Calculated properties

CsK2 [P63/mmc], -3% biaxial strain in the (0001) plane / LDA / cell volume per atom 70.9 A^3/atom
Cr4AlGeC2 [P-6m2, hexagonal] / LDA / density of states within about 0.2 eV of the Fermi energy 0.895 states/eV per atom
LaTa3O9 (lanthanum tantalum oxide) [C2/m, monoclinic], +1% [010] uniaxial strain / PBEsol / longest O bond length in the first coordination shell 2.082 Å / strain averaged over the two transverse directions -0.321 %
BaC8 (barium carbide) [Fddd, orthorhombic] / RPBE / formation energy per atom -0.16 eV atom⁻¹